Calculated properties

We ran GGA-PBEsol on monoclinic CsRb2InBr2Cl2 [P2/m] (remark: doubtful: the cell and its end members may not have kept one structure) and found that its formation energy referenced to the P2/m phases of CsRb2InBr4 and CsRb2InCl4 is 14.61 meV/atom.